Relaxed structures from a DFT study of these cases:
- an O dangling bond (backed by one Si) with added CH3 near the interface of SiO2 on the polar faces of 4H-SiC
- an O dangling bond (backed by one Si) near the interface of SiO2 on the polar faces of 4H-SiC

They can include metastable forms and reference structures, such as a clean host or a free molecule. Learned potentials proposed many of the starting structures, and made any amorphous part.

A periodic cell (C92H10O63Si120, charge +1, net moment 1 μB), relaxed in HSE06:
285
Lattice="11.0972 0 0 -0.4268 11.089 0 -0.8096 0.6209 25.9901" pbc="T T T"
C 4.065 4.624 0.539
C 3.17 7.615 0.645
C 7.965 1.038 0.748
C 4.935 1.627 0.666
C 0.97 5.293 0.739
C 6.156 6.854 0.72
C 8.272 9.024 0.714
C 10.851 0.107 0.779
C 1.89 2.374 0.778
C 10.016 3.044 0.806
C 7.035 3.883 0.797
C 9.184 6.059 0.823
C 0.183 8.281 0.82
C 5.306 9.809 0.797
C 2.318 10.552 0.775
Si 2.753 5.844 1.187
Si 3.63 2.889 1.254
Si 5.74 5.122 1.314
Si 4.878 8.077 1.345
Si 7.035 10.319 1.284
Si 1.46 0.654 1.392
Si 6.598 2.168 1.364
Si 0.609 3.571 1.399
Si 8.739 4.311 1.405
Si -0.225 6.576 1.45
Si 7.854 7.314 1.361
Si 1.896 8.81 1.356
Si 9.981 9.492 1.386
Si 4.035 11.035 1.373
Si 9.634 1.357 1.511
C 2.752 5.834 3.14
C 3.622 2.889 3.179
C 5.731 5.103 3.213
C 7.878 7.31 3.245
C 4.88 8.062 3.23
C 1.907 8.795 3.244
C 7.036 10.303 3.204
C 1.47 0.66 3.272
C 9.604 1.38 3.346
C 6.596 2.143 3.25
C 0.621 3.6 3.278
C 8.737 4.348 3.279
C -0.22 6.562 3.304
C 10.001 9.512 3.27
C 4.037 11.027 3.252
Si 2.342 4.116 3.83
Si 4.45 6.331 3.832
Si 6.595 8.561 3.841
Si 6.173 0.421 3.866
Si 3.187 1.17 3.861
Si 0.212 1.887 3.927
Si 8.3 2.624 3.898
Si 5.311 3.378 3.851
Si 10.447 4.834 3.901
Si 7.44 5.586 3.864
Si 1.498 7.062 3.859
Si 9.583 7.794 3.893
Si 3.609 9.297 3.868
Si 0.621 10.017 3.882
Si 8.728 10.743 3.903
C 2.342 4.115 5.744
C 4.456 6.331 5.738
C 6.595 8.552 5.743
C 6.173 0.41 5.76
C 3.188 1.164 5.764
C 0.203 1.889 5.803
C 8.298 2.623 5.781
C 5.314 3.372 5.754
C 10.443 4.838 5.782
C 7.444 5.585 5.758
C 1.494 7.061 5.758
C 9.587 7.796 5.777
C 3.611 9.293 5.762
C 0.626 10.021 5.777
C 8.727 10.748 5.785
Si 1.487 0.66 6.397
Si 9.582 1.39 6.386
Si 6.586 2.132 6.379
Si 3.612 2.885 6.386
Si 0.64 3.618 6.386
Si 8.729 4.351 6.378
Si 5.732 5.1 6.366
Si 2.765 5.833 6.384
Si -0.217 6.566 6.377
Si 7.87 7.314 6.368
Si 4.887 8.056 6.367
Si 1.911 8.787 6.383
Si 10.014 9.522 6.388
Si 7.017 10.267 6.387
Si 4.04 11.016 6.382
C 1.487 0.665 8.29
C 9.582 1.39 8.267
C 6.58 2.125 8.272
C 3.612 2.881 8.289
C 0.641 3.618 8.273
C 8.732 4.346 8.262
C 5.733 5.099 8.257
C 2.764 5.829 8.285
C -0.216 6.567 8.263
C 7.871 7.316 8.252
C 4.889 8.054 8.263
C 1.912 8.785 8.273
C 10.016 9.526 8.27
C 7.015 10.268 8.277
C 4.038 11.011 8.279
Si 9.162 6.087 8.85
Si 7.873 0.903 8.891
Si 4.873 1.642 8.922
Si 1.911 2.397 8.926
Si 10.035 3.11 8.864
Si 7.005 3.856 8.851
Si 4.039 4.6 8.922
Si 1.06 5.335 8.912
Si 6.165 6.824 8.884
Si 3.192 7.554 8.909
Si 0.203 8.293 8.884
Si 8.302 9.04 8.884
Si 5.31 9.774 8.908
Si 2.336 10.511 8.9
Si -0.654 11.254 8.881
C 7 3.843 10.724
C 9.158 6.08 10.726
C 7.875 0.906 10.801
C 1.908 2.409 10.842
C 10.043 3.097 10.752
C 4.049 4.601 10.838
C 1.061 5.332 10.822
C 6.167 6.825 10.778
C 3.196 7.554 10.816
C 0.199 8.288 10.768
C 8.303 9.044 10.774
C 5.309 9.775 10.814
C 2.333 10.51 10.785
C -0.648 11.254 10.769
C 4.857 1.636 10.853
Si 8.729 4.331 11.216
Si 1.489 0.662 11.387
Si 9.605 1.382 11.368
Si 6.573 2.135 11.375
Si 5.777 5.099 11.399
Si -0.238 6.562 11.376
Si 7.879 7.309 11.362
Si 1.902 8.787 11.399
Si 10.021 9.528 11.368
Si 7.017 10.262 11.419
Si 3.601 2.9 11.514
Si 0.611 3.625 11.477
Si 2.771 5.835 11.46
Si 4.9 8.052 11.454
Si 4.017 10.98 11.466
C 8.719 4.271 13.035
C 1.488 0.665 13.232
C -0.262 6.554 13.247
C 7.906 7.307 13.229
C 10.029 9.546 13.233
C 6.57 2.121 13.331
C 5.838 5.101 13.284
C 1.887 8.788 13.269
C 7.014 10.27 13.312
C 9.603 1.371 13.363
C 2.788 5.852 13.37
C 4.918 8.052 13.393
C 4.008 10.964 13.387
Si 8.299 2.608 13.528
C 3.6 2.922 13.495
C 0.558 3.636 13.451
Si 7.633 5.552 13.847
Si 9.607 7.818 13.815
Si 10.247 4.889 13.911
Si 4.555 6.304 13.926
Si 1.431 7.078 13.882
Si 6.66 8.524 13.94
Si 0.628 10.029 13.862
Si 8.732 10.715 13.906
Si 6.14 0.382 13.956
Si 3.16 1.134 13.969
Si 0.241 1.849 13.958
Si 5.372 3.433 13.972
Si 3.553 9.211 14.018
Si 2.252 4.199 14.083
C 8.911 5.26 15.258
H 1.239 7.15 15.326
O 9.556 7.959 15.443
O 4.829 6.169 15.545
O 0.685 10.143 15.505
O 8.732 10.498 15.536
O 6.043 0.497 15.564
O 2.93 0.988 15.589
O 0.399 1.533 15.56
O 5.654 3.664 15.586
O 7 8.543 15.566
O 3.338 8.973 15.635
O 1.962 4.506 15.695
Si 8.49 8.99 16.113
Si 1.494 0.486 16.195
H 8.921 5.422 16.33
H 10.274 3.397 16.424
Si 5.235 4.932 16.521
O 2.498 6.784 17.025
Si 6.184 0.79 17.14
Si 2.452 5.18 17.107
Si 3.088 8.288 17.099
O 7.445 1.773 17.328
H 0.6 2.929 17.342
O 3.905 4.523 17.329
C -0.45 3.157 17.421
O 4.871 1.539 17.734
O 6.237 5.353 17.704
O 8.75 8.916 17.677
O 4.537 8.223 17.783
O 6.021 10.445 17.84
O 1.163 11.482 17.799
O 9.991 2.034 17.951
H -0.568 4.035 18.045
O 2.081 9.118 18.054
O 1.651 4.78 18.447
Si 8.484 2.234 18.47
Si 5.549 9.12 18.645
O 8.337 3.819 18.75
O 8.857 6.478 18.782
Si 1.458 10.332 18.933
Si 8.357 8.013 18.957
Si 4.521 2.273 19.146
O 6.756 8.143 19.06
O 2.953 2.644 19.282
Si 5.767 5.124 19.289
O 5.426 3.555 19.448
Si 1.918 3.796 19.72
Si 8.507 5.145 19.653
H 4.649 5.984 19.661
O 0.055 10.022 19.655
O 8.177 1.324 19.765
O 4.822 9.602 19.982
O 2.485 10.708 20.145
O 0.5 3.16 20.177
O 4.941 1.205 20.27
O 7.034 5.424 20.263
O 9.034 8.624 20.268
O 9.654 4.89 20.75
Si 4.03 10.814 20.669
Si -0.999 9.69 20.835
O 2.489 4.633 21
Si 8.676 1.135 21.291
Si -0.56 3.649 21.316
O 9.275 10.975 21.364
O 9.526 2.46 21.689
O 1.06 6.68 21.793
O -0.222 8.998 22.07
O 7.349 0.935 22.213
O 4.497 10.723 22.215
Si 1.647 5.238 22.251
O 0.378 4.229 22.521
Si 0.199 7.627 22.783
Si 5.62 11.534 23.073
O 9.97 6.793 23.236
O 2.494 5.5 23.598
O 5.236 1.577 23.862
O 8.834 4.454 24.13
O 1.142 7.923 24.067
O 4.105 3.697 24.248
O 9.755 2.025 24.329
O 5.069 5.985 24.341
O 3.936 8.18 24.292
O 6.676 8.237 24.309
O 6.158 10.636 24.29
O 2.63 1.574 24.387
O 2.385 10.111 24.358
O 8.707 10.373 24.361
O 0 11.242 24.356
Si 9.59 5.871 24.5
Si 3.678 5.166 24.652
Si 4.079 2.201 24.77
Si 5.316 7.507 24.843
Si 2.442 8.558 24.786
Si 7.31 9.668 24.848
Si 1.5 11.316 24.923
Si 9.631 11.624 24.906
Si 8.8 3.114 25.071
O -0.1 5.662 25.319
O 7.454 2.131 25.364
O 8.55 6.752 25.382
H 1.002 3.006 25.674
H 6.255 4.495 25.692
H -0.645 8.855 25.716
H 4.467 10.438 25.694

A periodic cell (C92H10O63Si120), relaxed in HSE06:
285
Lattice="11.0972 0 0 -0.4268 11.089 0 -0.8096 0.6209 25.9901" pbc="T T T"
C 4.063 4.634 0.542
C 3.168 7.625 0.648
C 7.964 1.048 0.749
C 4.933 1.637 0.667
C 0.969 5.302 0.741
C 6.154 6.864 0.723
C 8.271 9.033 0.717
C 10.85 0.116 0.782
C 1.888 2.383 0.781
C 10.015 3.054 0.808
C 7.032 3.892 0.798
C 9.182 6.069 0.824
C 0.181 8.291 0.822
C 5.304 9.819 0.799
C 2.317 10.562 0.778
Si 2.751 5.853 1.193
Si 3.628 2.898 1.26
Si 5.739 5.131 1.319
Si 7.033 10.328 1.289
Si 1.459 0.663 1.399
Si 6.597 2.177 1.368
Si 0.607 3.581 1.404
Si 8.737 4.321 1.409
Si 7.853 7.324 1.366
Si 4.875 8.088 1.351
Si 1.894 8.82 1.362
Si 9.98 9.502 1.391
Si 4.033 11.044 1.379
Si 9.633 1.367 1.516
Si -0.227 6.586 1.454
C 2.75 5.843 3.14
C 3.621 2.897 3.18
C 5.729 5.112 3.214
C 7.875 7.32 3.246
C 4.877 8.072 3.231
C 1.905 8.805 3.246
C 7.034 10.313 3.204
C 1.468 0.668 3.275
C 9.602 1.388 3.347
C 6.594 2.151 3.251
C 0.62 3.609 3.278
C 8.736 4.357 3.278
C -0.222 6.572 3.304
C 9.999 9.522 3.271
C 4.035 11.036 3.255
Si 2.342 4.125 3.835
Si 4.448 6.341 3.836
Si 6.591 8.572 3.846
Si 6.171 0.429 3.872
Si 3.185 1.178 3.87
Si 0.211 1.895 3.934
Si 8.298 2.633 3.902
Si 5.31 3.387 3.857
Si 10.445 4.843 3.904
Si 7.438 5.595 3.867
Si 1.497 7.072 3.863
Si 9.581 7.804 3.899
Si 3.606 9.307 3.877
Si 0.618 10.026 3.891
Si 8.726 10.75 3.91
C 2.344 4.124 5.742
C 4.453 6.342 5.737
C 6.59 8.564 5.742
C 6.17 0.416 5.761
C 3.185 1.171 5.768
C 0.202 1.896 5.804
C 8.297 2.63 5.779
C 5.313 3.379 5.753
C 10.444 4.848 5.779
C 7.443 5.595 5.755
C 1.494 7.071 5.755
C 9.585 7.806 5.778
C 3.608 9.303 5.767
C 0.622 10.028 5.782
C 8.724 10.753 5.787
Si 1.483 0.667 6.41
Si 9.579 1.394 6.392
Si 6.585 2.136 6.384
Si 3.613 2.891 6.394
Si 0.641 3.627 6.388
Si 8.728 4.36 6.38
Si 5.729 5.11 6.368
Si 2.763 5.842 6.39
Si -0.215 6.577 6.377
Si 7.865 7.327 6.368
Si 4.885 8.066 6.377
Si 1.908 8.796 6.395
Si 10.011 9.53 6.405
Si 7.015 10.276 6.401
Si 4.038 11.025 6.396
C 5.726 5.111 8.248
C 7.862 7.332 8.241
C 1.481 0.669 8.296
C 9.577 1.389 8.261
C 6.581 2.125 8.263
C 3.614 2.884 8.29
C 0.647 3.627 8.263
C 8.732 4.356 8.255
C 2.76 5.839 8.284
C -0.21 6.58 8.25
C 4.887 8.063 8.268
C 1.909 8.794 8.281
C 10.012 9.533 8.285
C 7.015 10.279 8.289
C 4.037 11.021 8.289
Si 6.992 3.856 8.838
Si 9.164 6.115 8.827
Si 7.874 0.916 8.918
Si 4.883 1.652 8.945
Si 1.912 2.4 8.93
Si 10.042 3.104 8.852
Si 4.033 4.606 8.924
Si 1.054 5.344 8.917
Si 6.165 6.83 8.891
Si 3.19 7.562 8.919
Si 0.199 8.299 8.904
Si 8.297 9.046 8.906
Si 5.31 9.783 8.924
Si 2.335 10.519 8.914
Si -0.663 11.264 8.909
C 10.055 3.091 10.71
C 6.984 3.846 10.685
C 9.163 6.12 10.672
C 7.876 0.921 10.822
C 1.91 2.407 10.834
C 4.037 4.605 10.828
C 1.053 5.339 10.824
C 6.166 6.828 10.784
C 3.195 7.56 10.822
C 0.195 8.292 10.79
C 8.295 9.045 10.797
C 5.311 9.782 10.825
C 2.334 10.517 10.794
C -0.668 11.27 10.795
C 4.879 1.651 10.871
Si 8.734 4.352 11.089
Si 1.478 0.665 11.396
Si 9.585 1.421 11.448
Si 5.771 5.09 11.386
Si -0.257 6.558 11.398
Si 7.882 7.298 11.386
Si 1.901 8.793 11.413
Si 10.014 9.539 11.394
Si 7.02 10.279 11.442
Si 6.606 2.163 11.45
Si 3.6 2.899 11.513
Si 0.606 3.619 11.463
Si 2.764 5.838 11.462
Si 4.902 8.058 11.462
Si 4.024 10.996 11.477
C 8.74 4.336 12.811
C 1.487 0.657 13.24
C 5.815 5.08 13.261
C -0.286 6.527 13.296
C 7.899 7.268 13.278
C 1.886 8.787 13.282
C 10.015 9.551 13.261
C 7.019 10.28 13.331
C 9.578 1.447 13.411
C 6.621 2.178 13.379
C 0.563 3.618 13.418
C 2.783 5.852 13.371
C 4.92 8.054 13.399
C 4.023 10.98 13.394
C 3.582 2.92 13.486
Si 10.19 4.789 13.842
Si 7.633 5.436 13.778
Si 9.594 7.809 13.844
Si 8.356 2.878 13.867
Si 4.558 6.299 13.917
Si 1.421 7.07 13.893
Si 0.623 10.028 13.871
Si 8.731 10.772 13.929
Si 6.167 0.433 13.965
Si 3.159 1.135 13.964
Si 0.228 1.843 13.957
Si 5.356 3.417 13.968
Si 6.662 8.525 13.957
Si 3.56 9.22 14.021
Si 2.238 4.195 14.073
C 8.694 4.417 15.121
H 1.249 7.156 15.337
O 4.821 6.175 15.542
O 9.531 7.933 15.475
O 0.689 10.148 15.517
O 6.042 0.476 15.582
O 2.948 0.983 15.591
O 0.428 1.554 15.567
O 5.566 3.652 15.594
O 6.986 8.558 15.588
O 3.346 8.981 15.644
O 8.735 10.502 15.558
O 1.968 4.503 15.698
Si 8.482 8.995 16.122
Si 1.508 0.496 16.191
H 8.654 4.471 16.205
H -0.597 3.36 16.509
Si 5.216 4.936 16.515
O 2.481 6.794 17.036
Si 6.175 0.782 17.146
Si 2.441 5.188 17.108
Si 3.087 8.291 17.099
O 7.427 1.772 17.35
O 3.899 4.561 17.368
C -0.347 3.081 17.525
H 0.693 2.791 17.552
O 4.858 1.526 17.746
O 6.242 5.342 17.69
O 8.739 8.938 17.692
O 4.531 8.217 17.799
O 1.178 11.49 17.801
O 6.013 10.446 17.871
O 9.988 1.98 17.958
O 2.086 9.121 18.066
H -0.487 3.943 18.162
Si 8.488 2.233 18.464
O 1.646 4.792 18.461
O 8.379 3.827 18.721
Si 5.545 9.114 18.657
O 8.873 6.496 18.789
Si 1.463 10.34 18.931
Si 8.356 8.023 18.96
O 6.753 8.138 19.077
Si 4.529 2.272 19.152
O 2.966 2.66 19.304
Si 5.782 5.116 19.272
O 5.447 3.546 19.446
Si 8.528 5.15 19.632
Si 1.929 3.812 19.731
H 4.671 5.976 19.665
O 0.059 10.033 19.661
O 8.161 1.361 19.784
O 4.818 9.592 20.001
O 0.527 3.155 20.217
O 7.053 5.409 20.246
O 2.486 10.714 20.153
O 4.944 1.206 20.282
O 9.03 8.638 20.277
O 9.669 4.893 20.739
Si 4.032 10.814 20.674
Si -1.002 9.706 20.833
O 2.492 4.658 21.011
Si 8.675 1.156 21.297
Si -0.552 3.659 21.327
O 9.274 10.994 21.36
O 9.532 2.474 21.707
O 1.058 6.702 21.799
O -0.23 9.018 22.076
O 7.352 0.949 22.229
O 4.498 10.73 22.224
Si 1.647 5.261 22.258
O 0.376 4.256 22.535
Si 0.192 7.647 22.787
Si 5.619 11.546 23.079
O 9.966 6.808 23.239
O 2.493 5.524 23.606
O 5.233 1.59 23.865
O 8.834 4.464 24.132
O 1.134 7.941 24.073
O 4.094 3.708 24.248
O 9.758 2.036 24.336
O 5.068 5.995 24.344
O 3.931 8.188 24.295
O 6.671 8.25 24.311
O 6.155 10.65 24.298
O 2.627 1.583 24.39
O 2.385 10.122 24.362
O 8.703 10.385 24.364
O -0.002 11.25 24.36
Si 9.588 5.882 24.502
Si 3.675 5.179 24.658
Si 4.075 2.212 24.774
Si 5.313 7.518 24.847
Si 2.439 8.569 24.791
Si 7.307 9.68 24.853
Si 1.498 11.325 24.928
Si 9.63 11.633 24.911
Si 8.8 3.124 25.075
O -0.103 5.675 25.32
O 7.454 2.142 25.364
O 8.545 6.761 25.382
H 1 3.013 25.677
H 6.253 4.504 25.694
H -0.646 8.866 25.718
H 4.465 10.449 25.697

A periodic cell (C92H10O63Si120, charge +3, net moment 1 μB), relaxed in HSE06:
285
Lattice="11.0972 0 0 -0.4268 11.089 0 -0.8096 0.6209 25.9901" pbc="T T T"
C 4.054 4.633 0.535
C 3.176 7.623 0.637
C 7.965 1.039 0.74
C 4.933 1.635 0.662
C 0.939 5.274 0.709
C 6.175 6.853 0.715
C 8.284 9.031 0.707
C 10.857 0.113 0.77
C 1.891 2.381 0.772
C 10.013 3.033 0.793
C 7.028 3.883 0.787
C 9.205 6.024 0.773
C 0.195 8.293 0.811
C 5.312 9.814 0.79
C 2.324 10.562 0.768
Si 2.767 5.87 1.2
Si 3.63 2.894 1.254
Si 5.74 5.127 1.315
Si 4.887 8.089 1.345
Si 7.035 10.327 1.282
Si 1.464 0.659 1.388
Si 6.594 2.166 1.361
Si 0.596 3.553 1.403
Si 8.737 4.282 1.402
Si 7.854 7.353 1.372
Si 1.912 8.83 1.356
Si 9.986 9.511 1.387
Si 4.039 11.043 1.369
Si 9.633 1.35 1.508
Si -0.204 6.629 1.474
C 2.749 5.841 3.138
C 6.6 2.148 3.247
C 3.624 2.896 3.177
C 5.734 5.108 3.21
C 7.889 7.312 3.241
C 4.885 8.067 3.227
C 1.911 8.804 3.24
C 7.041 10.308 3.201
C 4.042 11.033 3.248
C 1.473 0.667 3.267
C 9.606 1.386 3.342
C 0.62 3.607 3.272
C 8.74 4.353 3.27
C -0.221 6.569 3.3
C 10.006 9.52 3.266
Si 2.344 4.119 3.829
Si 4.456 6.337 3.833
Si 6.597 8.571 3.842
Si 6.176 0.427 3.867
Si 3.191 1.174 3.858
Si 0.214 1.89 3.927
Si 8.302 2.626 3.899
Si 5.315 3.381 3.85
Si 10.446 4.835 3.901
Si 7.442 5.587 3.863
Si 1.507 7.077 3.863
Si 9.585 7.812 3.901
Si 3.614 9.307 3.868
Si 0.626 10.028 3.882
Si 8.731 10.751 3.906
C 2.343 4.119 5.741
C 4.46 6.335 5.737
C 6.601 8.558 5.742
C 6.178 0.417 5.76
C 3.191 1.168 5.757
C 0.206 1.894 5.801
C 8.303 2.631 5.782
C 5.319 3.377 5.75
C 10.445 4.845 5.781
C 7.449 5.591 5.758
C 1.493 7.068 5.755
C 9.59 7.803 5.778
C 3.614 9.3 5.76
C 0.628 10.026 5.773
C 8.732 10.756 5.787
Si 1.49 0.664 6.393
Si 9.587 1.398 6.392
Si 6.591 2.139 6.383
Si 3.617 2.885 6.376
Si 0.64 3.622 6.388
Si 8.733 4.356 6.38
Si 5.737 5.101 6.366
Si 2.765 5.837 6.376
Si -0.217 6.572 6.378
Si 7.875 7.32 6.368
Si 4.889 8.063 6.362
Si 1.913 8.795 6.381
Si 10.02 9.53 6.39
Si 7.021 10.276 6.387
Si 4.044 11.024 6.381
C 1.49 0.663 8.281
C 9.586 1.398 8.276
C 6.59 2.135 8.279
C 3.619 2.879 8.274
C 0.64 3.62 8.28
C 8.738 4.354 8.27
C 5.738 5.1 8.265
C 2.762 5.837 8.272
C -0.217 6.572 8.265
C 7.877 7.322 8.257
C 4.89 8.063 8.256
C 1.912 8.79 8.271
C 10.021 9.531 8.273
C 7.02 10.278 8.278
C 4.044 11.021 8.278
Si 7.878 0.912 8.902
Si 4.886 1.649 8.928
Si 1.922 2.389 8.906
Si 10.031 3.116 8.88
Si 7.021 3.858 8.864
Si 4.027 4.598 8.893
Si 1.06 5.343 8.902
Si 9.165 6.089 8.854
Si 6.163 6.835 8.865
Si 3.193 7.561 8.899
Si 0.205 8.297 8.887
Si 8.306 9.053 8.876
Si 5.313 9.784 8.904
Si 2.343 10.515 8.894
Si -0.65 11.259 8.885
C 9.158 6.084 10.75
C 7.882 0.918 10.81
C 1.928 2.39 10.809
C 10.04 3.107 10.79
C 7.024 3.857 10.762
C 4.017 4.596 10.802
C 1.058 5.336 10.813
C 6.162 6.837 10.763
C 3.196 7.559 10.806
C 0.2 8.286 10.78
C 8.306 9.065 10.773
C 5.314 9.785 10.809
C 2.343 10.511 10.778
C -0.648 11.259 10.771
C 4.886 1.65 10.865
Si 8.751 4.339 11.269
Si 5.726 5.098 11.304
Si 7.877 7.343 11.307
Si 1.494 0.654 11.375
Si 9.602 1.379 11.409
Si 6.605 2.142 11.435
Si 0.651 3.603 11.421
Si 2.762 5.846 11.444
Si -0.234 6.563 11.385
Si 4.892 8.072 11.442
Si 1.908 8.795 11.397
Si 10.028 9.536 11.373
Si 7.014 10.284 11.422
Si 3.608 2.891 11.5
Si 4.025 10.993 11.464
C 1.5 0.651 13.219
C 8.658 4.411 13.171
C 5.711 5.106 13.197
C 7.874 7.364 13.231
C 10.025 9.53 13.242
C 9.618 1.381 13.344
C 0.632 3.58 13.341
C -0.267 6.536 13.3
C 1.886 8.795 13.266
C 7.012 10.299 13.313
C 6.616 2.158 13.376
Si 7.385 5.666 13.419
C 2.765 5.863 13.357
C 4.903 8.075 13.379
C 4.018 10.981 13.383
C 3.607 2.922 13.491
Si 8.357 2.625 13.839
Si 10.439 4.797 13.806
Si 9.6 7.814 13.841
Si 0.255 1.821 13.938
Si 4.498 6.346 13.911
Si 1.442 7.099 13.904
Si 0.63 10.03 13.864
Si 8.739 10.726 13.909
Si 6.144 0.413 13.972
Si 3.162 1.132 13.967
Si 5.37 3.421 13.968
Si 6.615 8.585 13.954
Si 3.546 9.235 14.023
Si 2.272 4.196 14.066
C 9.043 4.075 14.794
H 1.247 7.181 15.344
O 0.421 1.561 15.543
H 8.454 4.636 15.525
O 4.833 6.19 15.506
O 9.482 7.894 15.459
O 0.676 10.157 15.502
O 8.741 10.482 15.533
O 6.039 0.474 15.576
O 2.937 0.987 15.583
O 5.704 3.729 15.551
O 6.967 8.565 15.565
O 3.337 8.974 15.63
O 1.906 4.523 15.66
Si 8.462 8.988 16.128
Si 1.498 0.499 16.197
H 10.444 3.385 16.506
Si 5.221 4.962 16.505
O 2.503 6.782 17.002
Si 2.428 5.179 17.088
Si 3.085 8.291 17.103
Si 6.187 0.775 17.153
O 7.449 1.762 17.311
O 3.88 4.502 17.253
H 0.674 2.819 17.506
C -0.369 3.099 17.516
O 4.872 1.529 17.73
O 6.213 5.388 17.686
O 8.73 8.931 17.684
O 4.534 8.223 17.783
O 1.167 11.49 17.794
O 6.03 10.434 17.853
O 9.989 1.991 17.959
O 2.07 9.119 18.046
H -0.493 3.959 18.16
O 1.66 4.787 18.445
Si 8.482 2.24 18.455
O 8.355 3.838 18.672
Si 5.546 9.113 18.658
O 8.866 6.491 18.76
Si 1.454 10.336 18.931
Si 8.351 8.014 18.964
Si 4.53 2.272 19.14
O 6.749 8.13 19.07
O 2.967 2.658 19.275
Si 5.776 5.129 19.281
O 5.44 3.558 19.406
Si 8.525 5.145 19.607
O 0.047 10.028 19.645
Si 1.932 3.802 19.723
H 4.651 5.977 19.666
O 8.141 1.375 19.773
O 4.814 9.6 19.989
O 2.481 10.714 20.139
O 0.529 3.149 20.202
O 7.056 5.412 20.237
O 4.943 1.21 20.27
O 9.03 8.626 20.274
O 9.668 4.88 20.706
Si 4.025 10.819 20.665
Si 10.087 9.708 20.823
O 2.494 4.651 21.001
Si 8.664 1.157 21.284
Si -0.555 3.652 21.308
O 9.258 10.992 21.342
O 9.527 2.471 21.698
O 1.067 6.706 21.785
O -0.231 9.028 22.069
O 7.348 0.948 22.224
Si 1.644 5.258 22.24
O 4.485 10.733 22.215
O 0.361 4.266 22.521
Si 0.204 7.658 22.762
Si 5.615 11.537 23.065
O 9.969 6.81 23.215
O 2.479 5.515 23.603
O 5.242 1.574 23.877
O 8.822 4.456 24.127
O 1.137 7.941 24.062
O 4.104 3.705 24.246
O 9.761 2.028 24.322
O 5.071 5.987 24.341
O 3.947 8.188 24.292
O 6.706 8.217 24.32
O 6.15 10.619 24.277
O 2.625 1.589 24.385
Si 9.589 5.862 24.441
O 2.402 10.123 24.357
O 8.712 10.373 24.357
O 0.005 11.238 24.351
Si 3.673 5.175 24.638
Si 4.078 2.208 24.762
Si 5.325 7.51 24.83
Si 2.448 8.568 24.768
Si 7.313 9.672 24.832
Si 1.506 11.324 24.91
Si 9.637 11.624 24.891
Si 8.794 3.101 25.058
O -0.123 5.736 25.327
O 7.452 2.124 25.358
O 8.59 6.758 25.397
H 1.003 3.011 25.667
H 6.248 4.492 25.683
H -0.634 8.86 25.707
H 4.475 10.444 25.688
